Computed values

- reaction Al(EtCp)I* → Al(EtCp)* + I* on Al/Ni-terminated NiAl(110): optB88-vdW//rev-vdW-DF2 (remark: this method puts whole depositions too far uphill) reaction energy (each species adsorbed separately) -0.42 eV
- Zn_Ga substitutional defect at the 180° DW on (10-10) in wz-GaN, IDB* (zigzag) domain wall, total defect charge q = -1, one per 99 Å² of wall area: r²SCAN+rVV10 shortest bond of Zn (at its best place at the wall) 1.98 Å, Bader charge of Zn (at its best place at the wall) 1.11 e, shortest bond of Zn (in its preferred domain) 2.01 Å, Bader charge of Zn (in its preferred domain) 1.12 e
- (110)-oriented silicon with hydrogen surface termination outside the reaction site, band of the Si-H stretch of SiH bonded to three Si (3 modes per cell) at the reacting site before the step SiH2Cl* → SiH* + HCl(g) (at two bonded surface atoms (Si-SiH2Cl and Si-H)), A_cell = 1.3 nm²: DFT (PBEsol) harmonic wavenumber (intensity-weighted mean) 2077 cm-1
- amorphous SiO2 with 4.1 OH per nm², reaction O-H* + HfCp2Me2 → O-Hf(C5H5)2Me* + CH4 (HfCp2Me2 = bis(cyclopentadienyl)dimethylhafnium) at a full inhibitor layer of butylphosphonic acid (bound by BuPO3H2 + OH* → PC4H10O3* + H2O; 3.4 per nm²), less one molecule per cell,, 1.45 nm² cell: HSE06-D3(BJ)//r²SCAN+rVV10 (remark: not checked against measurements; a spectator ligand has slipped on or left its metal; one patch of a glass that a learned potential made; the slab has a lower form) reaction energy (from the separated reactants to the adsorbed products) -0.87 eV, reaction energy (from the separated reactants to the separated products) -1.18 eV
- GaN, point defect Si_N, total spin moment of 1 μB in the +4 charge state and 0 μB in the +3 charge state, with a metastable structure in the +4 charge state: HISS (remark: it has rearranged away from the named sites; one charge is never the lowest (negative U); the same atoms are lower as another defect; an unsure charge correction; such barriers missed their lab check, and real ones can be far lower) classical capture barrier from the configuration-coordinate curves (electron capture at charge +4) 2.07 eV, Marcus capture barrier (electron capture at charge +4) 1.88 eV, classical capture barrier from the configuration-coordinate curves (hole capture at charge +3) 0.04 eV, Marcus capture barrier (hole capture at charge +3) 0.03 eV
- single niobium adatom on suspended monolayer MoTe2 (1H polytype) without defects: r²SCAN+rVV10 (remark: this method missed its lab check) binding energy (at its deepest site, against the free atom, positive if bound) 5.23 eV, energy relative to bulk Nb (at its deepest site) 1.54 eV
- amorphous Si28B6P4O75 (BPSG, 3 B : 2 P : 14 Si), one HF molecule, passing through a ring of 8 Si, 2 B and 10 O at one periodic cell's bottleneck, centred 2.28 Å from the nearest atom of the undisturbed structure, closest contact 1.49 Å between H of the gas and O of the glass: transition-state theory on r²SCAN+rVV10 (remark: not checked against measurements; the glass is a bond-switching model; for the intact gas, which may also react with the glass; uncertain by an order of magnitude or more; a real film may be far more permeable) log10 of the permeability in mol/(m s Pa) (that cell's, dilute gas, 200 °C) -17.6, log10 of the permeability in mol/(m s Pa) (that cell's, dilute gas, 400 °C) -16.9, log10 of the permeability in mol/(m s Pa) (that cell's, dilute gas, 900 °C) -16.2
- amorphous 1:2:1 indium-gallium-zinc oxide, Ga atom (neighbours O at 1.85, 1.86 and 1.93 Å; H at 1.54 Å; nearest metal Ga at 2.86 Å; 1.54 Å from the defect) at interstitial H (charge -1; as H on metal; nearest metals Ga at 1.5 Å, Ga at 2.7 Å, In at 2.8 Å, Ga at 3.0 Å and Ga at 3.0 Å): HSE06 on r²SCAN geometries (remark: such values missed their lab check; a learned potential made the glass; usually not the lowest form at this charge; includes a lasting rearrangement of the glass) quadrupole coupling C_Q of ⁷¹Ga 25.0 MHz, field-gradient asymmetry η 0.69
- the reaction CH3CCH2* → CH2CCH2* + H* on Al-terminated RuAl(100): rev-vdW-DF2 (remark: not checked against measurements) reaction energy (each species adsorbed separately) 0.11 eV
- polar orthorhombic HfO2 (space group 29) with a cation-site Ce fraction of 18.8%, relaxed lattice parameters and positions (zero stress), one Hf26Ce6O64 SQS, no configurational averaging: r²SCAN+rVV10 (remark: not checked against measurements) mean optical permittivity 5.16
- gas-phase reaction AlH2(CH3O) → AlH2 + CH3O: rev-vdW-DF2//PBE0-D3(BJ) (remark: not checked against measurements) reaction enthalpy at 298 K 458.6 kJ/mol
- CoSi (P213, #198), randomly placed interstitial H atoms, 3.1 defects per 100 lattice sites: DFT (PBEsol) density of states at the Fermi level 0.16 states/(eV atom)
- H-transfer step from adsorbed CH3CHO to the Ru(0001) surface, CH3CHO* → CH2CHO* + H*: r²SCAN+rVV10//rev-vdW-DF2 (remark: the same calculation in rev-vdW-DF2 missed its lab check) activation barrier from the adsorbed reactant 0.16 eV, energy of the transition state relative to the gas-phase reactant -1.29 eV
- free-standing (110) slab of tetragonal (P42/nmc) HfO2 with 6 cation layers, orientation given for a 3.6 × 3.6 × 5.2 Å bulk cell, each surface carrying 3 adsorbed H2O per 26 Å²: LDA on r²SCAN+rVV10 geometries (remark: the same calculation in r2SCAN+rVV10 missed its lab check) surface energy (mean of both faces, relative to the crystal and free H2O at 0 K) -1.18 J/m2
- Sr-doped antipolar orthorhombic Pbca ZrO2 with 3.12% Sr on the cation sites and 1.56% charge-compensating O vacancies on the O sites, lattice-matched to the polar phase's (111) plane under -1% biaxial strain, own minimum-energy orientation, cation disorder from a single Zr31SrO63 SQS: DFT (PBEsol) (remark: not checked against measurements) shortest edge of the pseudocubic cell 5.021 Å, middle edge of the pseudocubic cell 5.082 Å, longest edge of the pseudocubic cell 5.243 Å
- F_O in amorphous In-Ga-Zn-O (In:Ga:Zn = 10:1:1), O site originally coordinated by Ga (1.87 Å) and two In (2.19 and 2.31 Å): HSE06 (relaxed in HSE06) (remark: a learned potential made the glass; not checked against measurements; one site in one model; includes a lasting rearrangement of the glass) transition level below conduction band (+1/-1) -1.39 eV
- the aqueous conversion of [RuO3(OH)(H2O)] (trigonal bipyramidal, doublet) to [RuO3(OH)] (tetrahedral, doublet), balanced by liquid water: PBE0-D3(BJ)/SMD//B3LYP-D4 with no outer waters (remark: not checked against measurements) standard Gibbs energy change at 25 °C -5.1 kJ/mol
- TiO2:Zr (rutile, 1 Zr_Ti in 8 f.u.), (110) film clamped to the lattice of IrO2, space group P1, the ideal rutile cell's axes a ≤ b, single domain at 0 K and fixed strain: DFT-LDA (remark: the same calculation in r2SCAN+rVV10 missed its lab check; for one orientation of the dopants; the cell is polar, so this may be a frozen ferroelectric's response; undoped rutile TiO2 comes out much too soft) permittivity between fields of ±1 MV/cm (normal to the film) 168, polarization induced by 1 MV/cm (normal to the film, in the stiffer sense) 12.83 μC/cm², energy density stored at 1 MV/cm (normal to the film, in the stiffer sense) 6.02 J/cm³
- clean (111) facet of Cu, reaction CoCp2 → Co(C5H5)* + C5H5* (CoCp2 = bis(cyclopentadienyl)cobalt) at a full inhibitor layer of acetylacetone (enol) (bound by Hacac → C5H7O2* + ½ H2; 2.7 per nm²), supercell area 1.48 nm², p_gas = 10 Pa: transition-state theory on rev-vdW-DF2//r²SCAN+rVV10 (remark: not checked against measurements; a spectator ligand has slipped on or left its metal; from a constrained structure, not a true saddle; the inhibitors move aside, over an unknown barrier; the product can fall back, so it assumes a further step that takes 1 s; with estimated vibrations) log10 of the net rate per site in s⁻¹, ignoring competing reactions (150 °C) -15.6, log10 of the net rate per site in s⁻¹, ignoring competing reactions (250 °C) -13.6, log10 of the net rate per site in s⁻¹, ignoring competing reactions (350 °C) -13.7
- formation of the F⁺ fragment ion from gaseous TiF(NH3)⁺ by neutral loss of Ti(NH3): ωB97M-V//ωB97X-D3(BJ) (remark: not checked against measurements) dissociation energy at 0 K 17.81 eV
- amorphous In-Ga-Zn oxide (In:Ga:Zn = 1:3:6), O atom (bonded to 1 In, 2 Ga and 1 Zn; 2.91 Å from the defect) at an O vacancy (charge +2; the missing O was bonded to 1 In and 2 Zn; nearest metals In at 2.1 Å, Zn at 2.3 Å, Zn at 3.0 Å, Ga at 3.3 Å and Zn at 3.4 Å): r2SCAN meta-GGA (remark: such values missed their lab check; a learned potential made the glass) quadrupole coupling C_Q of ¹⁷O 2.11 MHz, field-gradient asymmetry η 0.56
- an isolated pair of neutral La and W atoms, lowest electronic state found, head-on collision, by centre-of-mass energy: scalar-relativistic PBE0 (remark: not checked against measurements; lacks spin-orbit coupling, which matters here) distance of closest approach (at 1 eV) 1.871 Å, distance of closest approach (at 3 eV) 1.812 Å, distance of closest approach (at 10 eV) 1.674 Å, distance of closest approach (at 30 eV) 1.489 Å, distance of closest approach (at 100 eV) 1.243 Å, distance of closest approach (at 300 eV) 1.005 Å
- β-Si3N4, point defect Pt_Si, defect charge -4, Pt relaxes away from the ideal site: DFT (PBEsol) distance from Pt to Si (the nearest Si among the neighbors of Pt and of its starting site) 2.28 Å, stretching force constant between Pt and Si (the nearest Si among the neighbors of Pt and of its starting site) 11.3 eV/Å², distance from Pt to Si (the 2nd nearest Si among the neighbors of Pt and of its starting site) 2.39 Å, stretching force constant between Pt and Si (the 2nd nearest Si among the neighbors of Pt and of its starting site) 5.6 eV/Å², distance from Pt to N (the 4th nearest N among the neighbors of Pt and of its starting site) 2.44 Å, stretching force constant between Pt and N (the 4th nearest N among the neighbors of Pt and of its starting site) 0.4 eV/Å²
- SiO2/Si(001) (model 3), O atom (bonded to 2 Si at 1.62 to 1.65 Å with an angle of 149°; 1.6 Å from the defect's centre; 0.3 Å into the Si from the interface) at a regular Si-Si bond with added 2 F (charge 0; 0.6 Å into the Si from the interface) in a stack: HSE06 ΔSCF (remark: atoms' shifts narrowly missed their lab check; one small model of the interface; atoms move off their sites) core-level O 1s binding-energy shift (relative to the same atom without the defect) 0.52 eV
- reaction MoO2Br2* + SiH3* → MoO2Br* + SiH3Br* on Si-terminated hexagonal MoSi2(10-11): optB88-vdW//rev-vdW-DF2 (remark: this method puts whole depositions too far uphill) reaction energy (each species adsorbed separately) 0.43 eV
- oxo-transfer reaction Co(CO)3 + N2O → CoO(CO)3 + N2 in the gas phase: PW6B95-D3(BJ)//ωB97X-D3(BJ) (remark: the same calculation in ωB97M-V missed its lab check on activation energies; spin-contaminated) transition-state enthalpy at 298 K (relative to the separated reactants, doublet path, step 1 of 2) 81.5 kJ/mol
- H transfer from adsorbed cyclo[C(CH3)CH2CH2CH2CH2] to the Si-terminated PtSi(011) surface (indexed with b < a < c) to form adsorbed cyclo[C(CH3)CH2CH2CH2CH]: optB88-vdW//rev-vdW-DF2 (remark: the same calculation in rev-vdW-DF2 missed its lab check) activation barrier from the adsorbed reactant 1.22 eV
- a-Al2O3 (7.2 OH/nm²), reaction O-H* + AlMe3 → O-AlMe2* + CH4 (AlMe3 = trimethylaluminium) at a full inhibitor layer of bis(dimethylamino)dimethylsilane (bound by SiMe2(NMe2)2 + H* → SiC4H12N* + C2H7N; 1.8 per nm²), less one molecule per cell,, supercell area 1.11 nm², p_gas = 10 Pa: transition-state theory on ωB97M-V//r²SCAN+rVV10 (remark: not checked against measurements; one patch of a glass that a learned potential made; the slab has a lower form; with estimated vibrations) Arrhenius activation energy of the reaction from the adsorbed state (250 °C) 0.87 eV, log10 of the rate constant of the reaction from the adsorbed state in s⁻¹ (250 °C) 4.7, log10 of the reverse rate constant in s⁻¹ (250 °C) -9.0, Arrhenius activation energy of desorption of the gaseous product (250 °C) 0.18 eV, log10 of the rate constant of desorption of the gaseous product in s⁻¹ (250 °C) 11.3, log10 of the reaction probability per collision (250 °C) 0.0
- isolated neutral Ne–P atom pair, lowest-energy state found, ratio of the interatomic potential to the unscreened nuclear repulsion: scalar-relativistic r²SCAN (remark: not checked against measurements) screening function (0.1 Å apart) 0.517, screening function (0.125 Å apart) 0.453, screening function (0.15 Å apart) 0.402, screening function (0.2 Å apart) 0.319, screening function (0.25 Å apart) 0.252, screening function (0.3 Å apart) 0.200
- amorphous W2N with one tungsten atom removed, unweighted average over sites: RPBE on r²SCAN geometries (remark: not checked against measurements; a learned potential made the glass; sites were chosen for an easy hop of the host's atom) formation energy (against bulk W) 0.64 eV
- transition state of the gas-phase ligand exchange Ni(CH2CHCH2)Cp + SiH2Cl2 → NiHCp + SiHCl2CH2CHCH2, reaction in the triplet state: ωB97X-D3(BJ) Ni-C distance (breaking bond) 2.13 Å, Ni-C Mayer bond order (breaking bond) 1.03, Si-H distance (breaking bond) 1.69 Å, Si-H Mayer bond order (breaking bond) 0.48, Ni-H distance (forming bond) 1.62 Å, Ni-H Mayer bond order (forming bond) 0.47
- conversion of the ring species cyclo[C(CHCH)CCHCHCH]* to cyclo[C(CHC)CCHCHCH]* with release of H* onto Rh(211): RPBE//rev-vdW-DF2 (remark: not checked against measurements) reaction energy (each species adsorbed separately) -0.14 eV